DFT results

In<sub>6</sub>PAs<sub>3</sub>Sb<sub>2</sub> in #156 / GAM / V/N: 33 Å3/atom
Ga<sub>3</sub>Al<sub>2</sub>P<sub>2</sub>Sb<sub>3</sub> in #160 / HSE06 / V/N: 25 Å3/atom
TlAl<sub>3</sub>P<sub>4</sub> in #156 / HSE06 / V/N: 22 Å3/atom
AuCuGa<sub>2</sub>Te<sub>4</sub> in #121 / HISS / V/N: 28 Å3/atom